Computed values

formula; symmetry; functional; density of states at the Fermi level [per eV per atom]
Y2CoGaC; P4/mmm; DFT (r2SCAN); 0.51
La4NiAl; P21/m; DFT (r2SCAN); 0.95
Au3GeBi2; Imm2; DFT (r2SCAN); 0.38
Zr6Ir7Ga16; Fm-3m; DFT (r2SCAN); 0.49